Simulation summary

In<sub>5</sub>Ga<sub>2</sub>P<sub>5</sub>As<sub>2</sub> in No. 160 by HSE06 -> unit-cell parameter a 4.127 angstrom, lattice parameter c 70.95 angstrom, theoretical density 4.846 g/cm^3, average nearest-neighbor distance 2.487 angstrom, d<sub>min</sub>(As–first shell) 2.508 angstrom, d<sub>max</sub> from As to its first coordination shell 2.644 angstrom
spinel ZnGa<sub>2</sub>O<sub>4</sub>, +1.5% [110] uniaxial strain by PBEsol -> E<sub>strained</sub> − E<sub>unstrained</sub> 1.595 meV atom⁻¹, axial stress under uniaxial loading (tensile positive) 3.280 GPa
CdPtIn in F-43m by HISS -> density of electronic states g(E) within roughly 0.4 eV on either side of the Fermi level 0.353 states/eV per atom
K<sub>2</sub>IBr<sub>3</sub> in No. 12 by PBEsol -> average electron effective mass 0.73 m₀